Q: What does r²SCAN give for the neutral H interstitial in Ga1 Si2 Y2 (space group P4/mbm) (30-atom supercell)?
A: The largest shift of a host atom is 0.183 Å.

Task: estimate the HSE06 result for a (100)-oriented surface of Sc1 Zr7 (space group Immm) (slab thickness = 7.8 Å).
Answer: theoretical band gap 0.00 eV

Q: What does MS-B86bl give for substitutional Pb on the In site (next to 4 Ga and 8 In) in Bi1 Ga1 In6 (space group P4/mmm) (site fraction 1/24)?
A: The density of states within about 0.4 eV of the Fermi level is 0.472 states/eV per atom.

Task: estimate the vdW-DF2 result for Ge1 Nb2 Si2 Ta1 Ti3 (space group Amm2).
Answer: density of states within about 0.4 eV of the Fermi level 0.827 states/eV per atom and energy of mixing from Ti3Nb3GeSi2 and Ti3Ta3GeSi2 in the P-62m structure -0.302 meV/atom

Q: What does SCAN+rVV10 give for Au1 K1 Te2 (space group P4/mbm) (remark: doubtful)?
A: The hole mass (harmonic mean over directions) is 1.202 m_e.

Task: estimate the SOGGA result for Pu1 Rh3 (space group Pm3̄m).
Answer: theoretical band gap 0.00 eV
As measured, it has a band gap of 0 eV (AuCu3 type, metallic, no gap).

Task: estimate the GGA-PBEsol result for C4 Mo2 Nb1 Ti1 (space group P1̄).
Answer: density of states within about 0.4 eV of the Fermi level 0.315 states/eV per atom

Task: estimate the HSEsol result for a neutral Y vacancy defect (next to 3 Sc and 9 Y) in Sc2 Y3 (space group R3̄m) (35-atom supercell).
Answer: density of states within about 0.4 eV of the Fermi level 1.335 states/eV per atom

Task: estimate the r2SCAN-L result for Ba1 Ni1 O4 Sr1 (space group Cmcm) (remark: doubtful: it includes the strain energy of another functional's geometry).
Answer: energy of formation -2.10 eV per atom

Q: What does GGA-PBEsol give for a (010)-oriented surface of Bi1 Os1 Se1 (space group P2₁/c) (slab thickness = 16.0 Å)?
A: The surface energy is 1.10 J/m².

Q: What does PBEsol+DMFT give for V3N2 (space group R-3c)?
A: The largest lasting moment of a d shell in the paramagnet is 0.175 μB and the largest instantaneous moment of a d shell is 1.778 μB.

Q: What does r²SCAN give for B1 Mg1 Mn1 Y2 (space group P4/mmm)?
A: The bulk modulus is 64 GPa.

Task: estimate the r2SCAN+D3(BJ)-ATM result for a neutral P vacancy defect in P2 Pd5 Sr2 (space group P4/mmm) (36-atom supercell).
Answer: density of states within about 0.4 eV of the Fermi level 0.342 states/eV per atom

Task: estimate the GGA-PBEsol result for substitutional Pt on the Ti site in titanium(II) sulfide (TiS) (space group P6₃/mmc) (site fraction 1/18).
Answer: substitution energy 3.59 eV

Task: estimate the BEEF-vdW result for a neutral B interstitial in Ba2SrPt7B2 (space group C2/m) (36-atom cell).
Answer: density of states within about 0.4 eV of the Fermi level 0.294 states/eV per atom

Task: estimate the LDA result for Co1 Ir1 O8 Rh2 (space group Cmmm).
Answer: density of states within about 0.4 eV of the Fermi level 0.593 states/eV per atom

Task: estimate the vdW-DF2 result for substitutional N on the C site in C1 V3 Zr3 (space group Fd3̄m) (site fraction 1/4) (remark: doubtful: it includes the strain energy of another functional's geometry).
Answer: substitution energy -2.39 eV

Task: estimate the LDA result for Ni1 Y2 Zn1 (space group Fm3̄m) (remark: doubtful: it includes the strain energy of another functional's geometry).
Answer: energy of formation -0.33 eV per atom

Task: estimate the r2SCAN+D3(BJ) result for a neutral Ta vacancy defect (site 1 of 2) in Ta1 Te3 (space group P2₁/m) (32-atom supercell).
Answer: mean outward shift of the defect site's first shell of neighbours 0.060 Å and largest shift of a host atom 0.273 Å

Task: estimate the r²SCAN result for substitutional P on the Te site (next to 1 Cd and 3 Zn) in Cd3 Hg1 Te6 Zn2 (space group Pm) (site fraction 1/12).
Answer: substitution energy 1.46 eV

Task: estimate the SCAN+rVV10 result for CdHgZn2Te4 (space group I-4).
Answer: volume 30.8 Å³ per atom

Q: What does HSE06 give for the neutral Cu self-interstitial in Al3 Cu2 Ni1 Zr3 (space group P31m) (27-atom supercell, elemental reference states) (remark: doubtful: it includes the strain energy of another functional's geometry)?
A: The defect formation energy is 2.70 eV.

Task: estimate the r2SCAN-L result for Ni12 Re2 W1 (space group I4/m) (remark: doubtful: it includes the strain energy of another functional's geometry).
Answer: energy of formation -0.05 eV per atom

Task: estimate the rVV10 result for a 2D slab of Cl1 Sb1 Se1 (space group C2/m) (1-layer).
Answer: ionization potential 6.29 eV